Computed values

According to HISS, interstitial Cl in amorphous In-Ga-Zn oxide (In:Ga:Zn = 5:1:3) (mean over sites) (remark: a learned potential made the glass; not checked against measurements; a lower hop is often missed; one hop doesn't show how mobile it is) has a minimum Cl jump barrier, charge state -1 of 1.77 eV.